First-principles data

SCAN+rVV10 gives zinc-blende ZnS in F-43m (-3% uniaxial strain along [001], other dimensions held) a strain energy per atom of 6.831 meV atom⁻¹ and a tension-positive uniaxial stress of -3.509 GPa.